Computed values

[harmonic transition-state theory on rev-vdW-DF2] OH(a) → H(a) + O(a) on the (110) face of molybdenum precovered with oxygen at 10.7 atoms/nm², 1.12 nm² cell (remark: this method missed its lab check on clean surfaces' barriers; the layer rearranges into a lower form than its reference; the layer has a lower arrangement that the search missed): log10 of the backward rate constant in s⁻¹ (300 °C, per site at unit coverages) = -1.6